First-principles data

Crystal & System & Method & Remark & Result \\
\hline
gaseous MgH(NEt2) & name: (diethylamido)hydridomagnesium & G0W0@ωB97X-D3(BJ)//ωB97X-D3(BJ) & not checked against measurements & IE of occupied level 2, numbered from the top with degenerate levels merged 10.0 eV; IE of occupied level 3, numbered from the top with degenerate levels merged 11.1 eV; IE of occupied level 4, numbered from the top with degenerate levels merged 12.0 eV; IE of occupied level 5, numbered from the top with degenerate levels merged 12.3 eV; IE of occupied level 6, numbered from the top with degenerate levels merged 13.1 eV; IE of occupied level 7, numbered from the top with degenerate levels merged 13.3 eV \\
gaseous AlH(NH3) & name: amminehydridoaluminium & G0W0@ωB97X-D3(BJ)//ωB97X-D3(BJ) & not checked against measurements & IE of occupied level 2, numbered from the top with degenerate levels merged 10.9 eV; IE of occupied level 3, numbered from the top with degenerate levels merged 14.4 eV; IE of occupied level 4, numbered from the top with degenerate levels merged 18.3 eV; IE of occupied level 5, numbered from the top with degenerate levels merged 29.4 eV \\
gaseous MgCl(OSiMe3) & name: chloro(trimethylsiloxo)magnesium & G0W0@ωB97X-D3(BJ)//ωB97X-D3(BJ) & not checked against measurements & IE of occupied level 2, numbered from the top with degenerate levels merged 11.7 eV; IE of occupied level 3, numbered from the top with degenerate levels merged 12.0 eV; IE of occupied level 4, numbered from the top with degenerate levels merged 12.6 eV; IE of occupied level 5, numbered from the top with degenerate levels merged 13.0 eV; IE of occupied level 6, numbered from the top with degenerate levels merged 13.4 eV; IE of occupied level 7, numbered from the top with degenerate levels merged 13.8 eV \\
gaseous GaBr3(thf) & name: tribromo(tetrahydrofuran)gallium & G0W0@ωB97X-D3(BJ)//ωB97X-D3(BJ) & not checked against measurements & IE of occupied level 2, numbered from the top with degenerate levels merged 10.4 eV; IE of occupied level 3, numbered from the top with degenerate levels merged 10.6 eV; IE of occupied level 4, numbered from the top with degenerate levels merged 10.8 eV; IE of occupied level 5, numbered from the top with degenerate levels merged 11.6 eV; IE of occupied level 6, numbered from the top with degenerate levels merged 11.9 eV; IE of occupied level 7, numbered from the top with degenerate levels merged 12.1 eV \\
gaseous TeHI & name: hydridoiodotellurium & G0W0@ωB97X-D3(BJ)//ωB97X-D3(BJ) & not checked against measurements & IE of occupied level 2, numbered from the top with degenerate levels merged 10.0 eV; IE of occupied level 3, numbered from the top with degenerate levels merged 10.7 eV; IE of occupied level 4, numbered from the top with degenerate levels merged 11.6 eV; IE of occupied level 5, numbered from the top with degenerate levels merged 13.2 eV; IE of occupied level 6, numbered from the top with degenerate levels merged 19.4 eV; IE of occupied level 7, numbered from the top with degenerate levels merged 22.1 eV \\
gaseous SbCl5 & name: antimony pentachloride & G0W0@ωB97X-D3(BJ)//ωB97X-D3(BJ) & not checked against measurements & IE of occupied level 2, numbered from the top with degenerate levels merged 12.2 eV; IE of occupied level 3, numbered from the top with degenerate levels merged 12.4 eV; IE of occupied level 4, numbered from the top with degenerate levels merged 12.7 eV; IE of occupied level 5, numbered from the top with degenerate levels merged 13.0 eV; IE of occupied level 6, numbered from the top with degenerate levels merged 13.5 eV; IE of occupied level 7, numbered from the top with degenerate levels merged 15.4 eV \\
gaseous Ga(OEt)3 & name: triethoxogallium & G0W0@ωB97X-D3(BJ)//ωB97X-D3(BJ) & not checked against measurements & IE of occupied level 2, numbered from the top with degenerate levels merged 10.7 eV; IE of occupied level 3, numbered from the top with degenerate levels merged 10.9 eV; IE of occupied level 4, numbered from the top with degenerate levels merged 11.5 eV; IE of occupied level 5, numbered from the top with degenerate levels merged 13.3 eV; IE of occupied level 6, numbered from the top with degenerate levels merged 13.7 eV; IE of occupied level 7, numbered from the top with degenerate levels merged 14.3 eV \\
gaseous Zn(O2CH)2 & name: bis(formato)zinc & G0W0@ωB97X-D3(BJ)//ωB97X-D3(BJ) & not checked against measurements & IE of occupied level 2, numbered from the top with degenerate levels merged 12.0 eV; IE of occupied level 3, numbered from the top with degenerate levels merged 12.4 eV; IE of occupied level 4, numbered from the top with degenerate levels merged 13.6 eV; IE of occupied level 5, numbered from the top with degenerate levels merged 15.6 eV; IE of occupied level 6, numbered from the top with degenerate levels merged 16.3 eV; IE of occupied level 7, numbered from the top with degenerate levels merged 16.7 eV \\
gaseous GaH2I & name: dihydridoiodogallium & G0W0@ωB97X-D3(BJ)//ωB97X-D3(BJ) & not checked against measurements & IE of occupied level 2, numbered from the top with degenerate levels merged 10.1 eV; IE of occupied level 3, numbered from the top with degenerate levels merged 11.1 eV; IE of occupied level 4, numbered from the top with degenerate levels merged 12.1 eV; IE of occupied level 5, numbered from the top with degenerate levels merged 15.6 eV; IE of occupied level 6, numbered from the top with degenerate levels merged 20.9 eV; IE of occupied level 7, numbered from the top with degenerate levels merged 27.1 eV \\
gaseous In(CH2tBu)Cl2 & name: dichloro(neopentyl)indium & G0W0@ωB97X-D3(BJ)//ωB97X-D3(BJ) & not checked against measurements & IE of occupied level 2, numbered from the top with degenerate levels merged 11.2 eV; IE of occupied level 3, numbered from the top with degenerate levels merged 11.7 eV; IE of occupied level 4, numbered from the top with degenerate levels merged 11.9 eV; IE of occupied level 5, numbered from the top with degenerate levels merged 12.1 eV; IE of occupied level 6, numbered from the top with degenerate levels merged 12.5 eV; IE of occupied level 7, numbered from the top with degenerate levels merged 13.6 eV \\
gaseous ZnMeI & name: iodo(methyl)zinc & G0W0@ωB97X-D3(BJ)//ωB97X-D3(BJ) & not checked against measurements & IE of occupied level 2, numbered from the top with degenerate levels merged 10.4 eV; IE of occupied level 3, numbered from the top with degenerate levels merged 12.1 eV; IE of occupied level 4, numbered from the top with degenerate levels merged 14.1 eV; IE of occupied level 5, numbered from the top with degenerate levels merged 17.5 eV; IE of occupied level 6, numbered from the top with degenerate levels merged 17.7 eV; IE of occupied level 7, numbered from the top with degenerate levels merged 20.9 eV \\
gaseous AlHI2 & name: hydridodiiodoaluminium & G0W0@ωB97X-D3(BJ)//ωB97X-D3(BJ) & not checked against measurements & IE of occupied level 2, numbered from the top with degenerate levels merged 10.3 eV; IE of occupied level 3, numbered from the top with degenerate levels merged 10.7 eV; IE of occupied level 4, numbered from the top with degenerate levels merged 11.6 eV; IE of occupied level 5, numbered from the top with degenerate levels merged 12.0 eV; IE of occupied level 6, numbered from the top with degenerate levels merged 14.6 eV; IE of occupied level 7, numbered from the top with degenerate levels merged 21.3 eV \\
gaseous InEt2(hmds) & name: (bis(trimethylsilyl)amido)diethylindium (INCA-1) & G0W0@ωB97X-D3(BJ)//ωB97X-D3(BJ) & not checked against measurements & IE of occupied level 2, numbered from the top with degenerate levels merged 9.2 eV; IE of occupied level 3, numbered from the top with degenerate levels merged 9.2 eV; IE of occupied level 4, numbered from the top with degenerate levels merged 10.6 eV; IE of occupied level 5, numbered from the top with degenerate levels merged 11.0 eV; IE of occupied level 6, numbered from the top with degenerate levels merged 11.2 eV; IE of occupied level 7, numbered from the top with degenerate levels merged 11.5 eV \\
gaseous Ga(iPr)3 & name: triisopropylgallium & G0W0@ωB97X-D3(BJ)//ωB97X-D3(BJ) & not checked against measurements & IE of occupied level 2, numbered from the top with degenerate levels merged 11.9 eV; IE of occupied level 3, numbered from the top with degenerate levels merged 12.0 eV; IE of occupied level 4, numbered from the top with degenerate levels merged 13.5 eV; IE of occupied level 5, numbered from the top with degenerate levels merged 13.9 eV; IE of occupied level 6, numbered from the top with degenerate levels merged 14.6 eV; IE of occupied level 7, numbered from the top with degenerate levels merged 15.0 eV \\
gaseous Sr(C5Me5)2 & name: bis(pentamethylcyclopentadienyl)strontium & G0W0@ωB97X-D3(BJ)//ωB97X-D3(BJ) & not checked against measurements & IE of occupied level 2, numbered from the top with degenerate levels merged 7.3 eV; IE of occupied level 3, numbered from the top with degenerate levels merged 10.7 eV; IE of occupied level 4, numbered from the top with degenerate levels merged 11.1 eV; IE of occupied level 5, numbered from the top with degenerate levels merged 11.2 eV; IE of occupied level 6, numbered from the top with degenerate levels merged 12.0 eV; IE of occupied level 7, numbered from the top with degenerate levels merged 13.0 eV \\
gaseous GaMe2(NH2) & name: amidodimethylgallium & G0W0@ωB97X-D3(BJ)//ωB97X-D3(BJ) & not checked against measurements & IE of occupied level 2, numbered from the top with degenerate levels merged 10.0 eV; IE of occupied level 3, numbered from the top with degenerate levels merged 11.3 eV; IE of occupied level 4, numbered from the top with degenerate levels merged 13.8 eV; IE of occupied level 5, numbered from the top with degenerate levels merged 14.0 eV; IE of occupied level 6, numbered from the top with degenerate levels merged 14.9 eV; IE of occupied level 7, numbered from the top with degenerate levels merged 16.0 eV \\
gaseous MgCp(OtBu) & name: (tert-butoxo)(cyclopentadienyl)magnesium & G0W0@ωB97X-D3(BJ)//ωB97X-D3(BJ) & not checked against measurements & IE of occupied level 2, numbered from the top with degenerate levels merged 9.3 eV; IE of occupied level 3, numbered from the top with degenerate levels merged 11.9 eV; IE of occupied level 4, numbered from the top with degenerate levels merged 12.7 eV; IE of occupied level 5, numbered from the top with degenerate levels merged 12.7 eV; IE of occupied level 6, numbered from the top with degenerate levels merged 13.3 eV; IE of occupied level 7, numbered from the top with degenerate levels merged 13.6 eV \\
gaseous AlH2(OSiMe3) & name: dihydrido(trimethylsiloxo)aluminium & G0W0@ωB97X-D3(BJ)//ωB97X-D3(BJ) & not checked against measurements & IE of occupied level 2, numbered from the top with degenerate levels merged 11.3 eV; IE of occupied level 3, numbered from the top with degenerate levels merged 12.6 eV; IE of occupied level 4, numbered from the top with degenerate levels merged 12.7 eV; IE of occupied level 5, numbered from the top with degenerate levels merged 12.9 eV; IE of occupied level 6, numbered from the top with degenerate levels merged 13.6 eV; IE of occupied level 7, numbered from the top with degenerate levels merged 13.9 eV \\